Calculated properties

Formula  Space group  System  Theory  Remark  Ideal shear strength (first peak of the true stress) [GPa]
zirconium(IV) carbide  #225  shear plane (111), shear direction [11-2], remaining stresses zero  RPBE  the same calculation in r2SCAN missed its lab check; in r2SCAN an instability sets in before the peak  44.7